- CaAl2SiO6 (Cc, monoclinic), La-on-Ca substitution (LaCa): r2SCAN with HSE06 band edges number of unpaired spins in charge state +1 0.00, number of unpaired spins in charge state 0 1, number of unpaired spins in charge state -1 0.00
- GaSb, Si-on-Ga substitution (SiGa), growth conditions giving the lowest defect formation energy: r2SCAN+rVV10 with HSE06 band edges (remark: further charges may be stable) defect formation energy at mid-gap 0.83 eV
- InSbSeS2 (P2_1/m, monoclinic): r2SCAN+rVV10 χ (monolayer) 4.24 eV, layer thickness between outermost atomic planes 5.79 Å, bulk interlayer spacing 6.23 Å, closest interlayer contact distance 3.20 Å
- SrTm2O4 (Pnma), (001) surface, ending in O over O and Sr, from the bulk band edges: DFT (r2SCAN) (remark: 4f levels left out) ionization potential 5.63 eV
- ZnFeF4 (Cmmm, orthorhombic), (100) facet, F termination above ZnFeF2, from the bulk band edges: r2SCAN+U CBM depth below vacuum 4.34 eV
- Sr2Pt3AuSi4 (P-4m2, tetragonal), (001) facet, Si termination above PtAu: DFT (r2SCAN) vacuum work function 4.80 eV
- Cu3AsS4 (Pmn2_1, orthorhombic), native Cu interstitial (Cu_i): r2SCAN with HSE06 band edges number of unpaired spins in charge state +1 0.00, number of unpaired spins in charge state 0 1, number of unpaired spins in charge state -1 0.00
- C11H13ClN2O2 (P2_1, monoclinic), H vacancy (VH), Wyckoff position 2a (0.18, 0.02, 0.57): r2SCAN+rVV10 with HSE06 band edges (remark: further charges may be stable) number of unpaired spins in charge state 0 1, number of unpaired spins in charge state -1 0.00